At the PBEsol level, tetragonal Y2Co4Si3P in P4mm (no spin) shows a density of states within about 0.2 eV of the Fermi level of 0.671 states/eV per atom and an energy relative to the ferromagnetic start of 1.68 meV per Co atom.
According to TM, hexagonal Zr4B2SbS in P-6m2 has a density of states within about 0.2 eV of the Fermi level of 0.361 states/eV per atom.
At the HSE06 level, tetragonal TaW6Al in P4/mmm shows a density of states within about 0.2 eV of the Fermi level of 0.542 states/eV per atom.
According to r2SCAN, trigonal BaHg2P2 in P-3m1 has a density of states within about 0.2 eV of the Fermi level of 0.053 states/eV per atom.
According to MS0, hexagonal Pd2Si3 in P63/mmc has a density of states within about 0.2 eV of the Fermi level of 0.252 states/eV per atom.
According to OFR2, Mg7Ga in P-6m2 (on the lattice of Mg7Sn) (remark: doubtful) has a density of states within about 0.2 eV of the Fermi level of 0.402 states/eV per atom.
According to OFR2, body-centered cubic metallic silver (+1.2% uniaxial strain along [001]) has a density of states within about 0.2 eV of the Fermi level of 0.278 states/eV per atom, a mean Fermi velocity of 13.85 10⁵ m/s, an energy relative to the unstrained cell of -1.426 meV/atom and a uniaxial stress, positive in tension of -1.365 GPa.
According to LDA, Fe7Ni in Pmmm (-0.75% biaxial strain in the (001) plane) has a density of states within about 0.2 eV of the Fermi level of 1.176 states/eV per atom, a spin polarisation near the Fermi level of -17.50 % and a largest spin moment on one atom of 2.618 μB.
According to PBEsol, tetragonal Fe5GaPb2 in I4/mmm has a density of states within about 0.2 eV of the Fermi level of 0.978 states/eV per atom, a spin polarisation near the Fermi level of -51.35 %, a largest spin moment on one atom of 2.504 μB, an orbital moment of the most magnetic element of 0.083 μB, a shear modulus (Hill average) of 45.19 GPa and a Young's modulus (Hill average) of 120.5 GPa.
At the r2SCAN level, tetragonal Hf3ScBi2 in P-4m2 shows a density of states within about 0.2 eV of the Fermi level of 0.857 states/eV per atom.
According to SOGGA, monoclinic Ca3Cd2As4 in C2/m has a density of states within about 0.2 eV of the Fermi level of 0.152 states/eV per atom.
According to r2SCAN, ZrCuGa in P63/mmc has a density of states within about 0.2 eV of the Fermi level of 0.717 states/eV per atom.
According to r2SCAN+D3(BJ), Sb2Ga2SSe5 in P-3m1 (+0.5% uniaxial strain along [11-20]) has a density of states within about 0.2 eV of the Fermi level of 0.137 states/eV per atom, an energy relative to the unstrained cell of 0.146 meV/atom and a uniaxial stress, positive in tension of 0.408 GPa.
According to optPBE-vdW, orthorhombic LaRu2Si in Cmcm (at 8 GPa) has a density of states within about 0.2 eV of the Fermi level of 0.652 states/eV per atom.
At the v2-sregTM level, tetragonal Cd2HgS3 in I4/mmm shows a density of states within about 0.2 eV of the Fermi level of 0.156 states/eV per atom.
According to WC, hexagonal PtTe in P63/mmc has a density of states within about 0.2 eV of the Fermi level of 0.561 states/eV per atom and a mean Fermi velocity of 6.675 10⁵ m/s.
At the r2SCAN level, PdAu in Pm-3m shows a density of states within about 0.2 eV of the Fermi level of 0.713 states/eV per atom and a mean Fermi velocity of 4.605 10⁵ m/s.
According to PBEsol, monoclinic Pt3Ag2Cu2 in C2/m has a density of states within about 0.2 eV of the Fermi level of 0.505 states/eV per atom, a shear modulus (Hill average) of 52.24 GPa, a Young's modulus (Hill average) of 143.9 GPa, a Poisson's ratio (Hill average) of 0.377, a longitudinal speed of sound in a polycrystal of 4.169 km/s and a transverse speed of sound in a polycrystal of 1.852 km/s.
At the PBEsol level, hexagonal CuSn6Sb2 in P-62m (remark: doubtful) shows a density of states within about 0.2 eV of the Fermi level of 0.461 states/eV per atom.
At the LDA level, cubic BaSbO3 in Pm-3m (at 2 GPa) shows a density of states within about 0.2 eV of the Fermi level of 0.142 states/eV per atom, a shear modulus (Hill average) of 81.40 GPa, a Young's modulus (Hill average) of 206.4 GPa, an elastic constant C11 of 285.8 GPa, an elastic constant C12 of 79.52 GPa and an elastic constant C44 of 69.45 GPa.
At the optB86b-vdW level, Hf2TaMn3 in R-3m shows a density of states within about 0.2 eV of the Fermi level of 0.922 states/eV per atom, a spin polarisation near the Fermi level of 32.91 % and a largest spin moment on one atom of 0.828 μB.
According to rev-vdW-DF2, trigonal In3AlN3Sb in P3m1 has a density of states within about 0.2 eV of the Fermi level of 0.238 states/eV per atom.
At the LDA level, cubic NbLi7 in Fm-3m (remark: doubtful: a missing or small moment may come from starting with too little spin, or none) shows a density of states within about 0.2 eV of the Fermi level of 1.610 states/eV per atom.
At the r2SCAN-L level, TaW2 in Fd-3m shows a density of states within about 0.2 eV of the Fermi level of 0.840 states/eV per atom.